| formula | system | functional | remark | result |
|---|---|---|---|---|
| non-crystalline InGaZnO4 | O atom (bonded to 2 In and 1 Ga at 1.85 to 2.10 Å), pristine, quenched model 2 | r²SCAN | such values missed their lab check; a learned potential made the glass | ¹⁷O quadrupolar coupling constant C_Q 5.45 MHz; quadrupolar asymmetry 0.18 |
| OH-terminated α-cristobalite SiO2(101) bearing 4.9 single Si–OH groups per square nanometer | C atom (in C6H15HfN2; bonded to H, N, C and Hf) of the adsorbed product of the step O-Hf(NEtMe)3* → O-Hf(NEtMe)(NMeCHMe)* + HNEtMe (earlier: Hf(NEtMe)4 binds at O-H and loses NEtMe as HNEtMe), adsorption density 0.61 nm⁻² | PBEsol ΔSCF on r²SCAN+rVV10 geometries | its lab check passed, but had no case like this; the product may have lower forms | C 1s BE (vs. E_vac of the adsorbate-free surface, one-point calibration to experiment) 289.01 eV |